Computed values

Crystal  Symmetry  Case  Theory  Result
monoclinic Sn3Si3N8  No. 5  v(Sn)[0] defect (site 2 of 2), 28-site supercell  r2SCAN0  theoretical widest band gap in the vicinity of the Fermi level 2.685 eV; theoretical gap between the highest occupied and lowest unoccupied levels 2.685 eV; net spin magnetization integrated over the cell 4 Bohr magnetons; highest spin magnetic moment among all atomic sites 0.612 Bohr magnetons
rhombohedral MgK2C2O6  No. 166  v(O)[0] defect, 44-site supercell  HSE  theoretical widest band gap in the vicinity of the Fermi level 4.558 eV; theoretical gap between the highest occupied and lowest unoccupied levels 4.558 eV